First-principles data

1. AgMgBe$_{2}$AlTe$_{5}$ [P1, #1]: DD-RSH-CAM with spin-orbit coupling calculated DD-RSH-CAM minimum direct gap minus fundamental gap 0.39 eV
2. Ge$_{4}$Te$_{5}$ [P$\bar{3}$m1, #164]: r2SCAN+D4, from the optical spectrum plasma frequency of the Drude term 3.68 eV